DFT results

Compound	Space group	Case	Functional	Result
C1 N3 Zr6	R3	uniaxial [0001] strain of +0.75%	PET-MAD-S 1.6 (machine-learned potential)	energy relative to the unstrained cell 0.667 meV/atom; uniaxial stress, positive in tension 1.999 GPa
Be1 Mg2 Te4 Zn1	R3m	-	DFT (LDA)	mean electron mass 0.14 m_e
CsCl-type MgRh	Pm-3m	-	PET-MAD-S 1.6 (machine-learned potential)	bulk modulus 114 GPa
SnSiGe2O8	P2/m	+3.38% shear strain between [001] and [010]	rigid-ion Morse (force field)	lowest optical phonon at the zone centre (negative if imaginary) -113.7 cm⁻¹